Calculated properties

The recoil ejection of F from the surface of Cl/Si(100)-(2×1) (1 Cl per dimer atom, then Cl → F at 5.1 nm⁻²) (1.18 nm² slab at 0 K, F launched at 6.879 eV along the outward normal from 0.42 Å below the top atom, 1 bond to substrate Si, single run) was studied in r2SCAN molecular dynamics, where its atomic-sphere-projected spin magnetic moment of the fluorine at 6.75 fs into the trajectory equals 0.00 μB, its atomic-sphere-projected spin magnetic moment of the fluorine at 14.92 fs into the trajectory equals 0.00 μB, its atomic-sphere-projected spin magnetic moment of the fluorine at 25.41 fs into the trajectory equals 0.35 μB, its atomic-sphere-projected spin magnetic moment of the fluorine at 36.51 fs into the trajectory equals 0.50 μB and its atomic-sphere-projected spin magnetic moment of the fluorine at 52.93 fs into the trajectory equals 0.57 μB.